Calculated properties

Experimentally, LiF (Fm-3m) has a formation enthalpy of -147.45 kcal/mol (single crystal, 298.15 K). Calculations on LiF (Fm-3m) with r2SCAN yield a formation energy of -3.17 eV/atom.

Calculations on VP2O7 (P21) with WC (remark: doubtful: it includes the strain energy of another functional's geometry) yield a formation energy of -2.16 eV/atom.

With SevenNet-0 (machine-learned potential), we obtain for Mg4ZnO5 (Immm, no. 71) a formation energy of -2.46 eV/atom.

As measured, TiC (Fm-3m) has a formation enthalpy of -183.8 kJ/mol (NaCl type). Calculations on rock salt titanium carbide with PET-OMAD-S (machine-learned potential) yield a formation energy of -0.93 eV/atom.

With PBE, we obtain for TaIrSi2 (Pmn21, no. 31) a formation energy of -0.39 eV/atom.

Calculations on LiY3S3Se2 (P-62m, no. 189) with MACE-MPA-0 (machine-learned potential) yield a formation energy of -1.50 eV/atom.

Experimentally, Na3Bi (P63/mmc) has a formation enthalpy of -191 kJ/mol, or -0.494 eV/atom. Calculations on hexagonal sodium bismuthide (P63/mmc, no. 194) with MS2 (remark: doubtful: it includes the strain energy of another functional's geometry) yield a formation energy of -0.37 eV/atom.

Calculations on Pt3PdGeSi3 (Pm, no. 6) with LDA (remark: doubtful: it includes the strain energy of another functional's geometry) yield a formation energy of -0.65 eV/atom.